First-principles data

## wurtzite-phase Al0.67Sc0.33N (0001) layer between two grounded Ti-terminated TiN (111) contacts, 8 cation planes thick, ordered alloy with zigzag chains of the rarer cation, rock-salt TiN strained to fit the film, abrupt single-domain model, with 1 N removed and 1 O added for each outermost cation at its top interface, polarized away from the top interface, at the interface that the polarization points away from
r²SCAN+rVV10 results
remark: not checked against measurements; the electrode is strained by up to 5.6%
distance from the film's outermost cations to the electrode's first plane: 2.53 Å
buckling of the electrode's first plane: 0.27 Å
Bader charge of the nearer half of the electrode: 3.69 e/nm²
mean Bader charge of the film's outermost O: -1.60 e
greatest height of the film's O beyond its outermost cations: 1.21 Å

## a shorted capacitor of polar (Pca21) Hf0.5Zr0.5O2 (001) on Ti-ended TiN(111) and under Pd(111), 8 cation planes thick, ordered alloy, rock-salt TiN and fcc Pd strained to fit the film, abrupt single-domain model, polarization counted from cubic fluorite, polarized toward the top interface, at the interface that the polarization points away from
r²SCAN+rVV10 results
remark: not checked against measurements; the top electrode is strained by up to 5.4%
distance from the film's outermost cations to the electrode's first plane: 2.83 Å
buckling of the electrode's first plane: 0.14 Å
Bader charge of the nearer half of the electrode: 6.34 e/nm²
mean Bader charge of the film's outermost O: -1.40 e
greatest height of the film's O beyond its outermost cations: 1.73 Å

## a shorted capacitor of wurtzite Al0.86B0.14N (0001) between Ru(0001) electrodes, 8 cation planes thick, ordered alloy with zigzag chains of the rarer cation, hcp Ru strained to fit the film, single domain, at the interface that the polarization points toward
r²SCAN+rVV10 results
remark: not checked against measurements; an interface reacted
distance from the film's outermost cations to the electrode's first plane: 2.52 Å
buckling of the electrode's first plane: 0.06 Å
Bader charge of the nearer half of the electrode: -5.48 e/nm²
mean Bader charge of the film's outermost N: -2.36 e
greatest height of the film's N beyond its outermost cations: -0.49 Å

## shorted PbTiO3-based FeCAP (P4mm phase, (001) orientation) with Cu(001) electrodes, 16 cation planes thick, ending in TiO2 below and PbO above, fcc Cu strained to fit the film, abrupt single-domain model, polarized toward the top interface, at the interface that the polarization points toward
r²SCAN+rVV10 results
remark: not checked against measurements; the electrode is strained by up to 8.7%
distance from the film's outermost cations to the electrode's first plane: 2.48 Å
buckling of the electrode's first plane: 0.19 Å
Bader charge of the nearer half of the electrode: -0.82 e/nm²
mean Bader charge of the film's outermost O: -1.18 e
greatest height of the film's O beyond its outermost cations: -0.39 Å